Computed values

With DFT (PBE), we obtain for Mg4GeSiO8 (C2/m) an enthalpy of formation of -2.50 eV atom⁻¹.

Calculations on NaMgAs (P4/nmm) (+1.5% uniaxial strain along [001]) with GW (G₀W₀@PBE) yield a calculated energy gap of 1.66 eV.

Measurements on unstrained CdS (P63mc) find a band gap of 2.4 eV (bulk). Calculations on wurtzite cadmium(II) sulfide (+2.4% biaxial strain in the (0001) plane) with GW (G₀W₀@PBE) yield a calculated direct gap Eg,dir of 1.952 eV.

With PBE+D3(BJ), we obtain for CsRbPb2Br6 (P4/mmm) a calculated energy gap of 1.51 eV.